DFT results

[TASK] (V_O + F) near the interface of polar-oriented GaN with overlying SiO2, a-SiO2/GaN(0001) Ga-face, interface 1, 1.2 Å into the a-SiO2 (remark: one site in one model; a metastable level in HSE06; the same calculation in HSE06 missed its lab check): transition level above valence band of GaN (+1/0) = 2.54 eV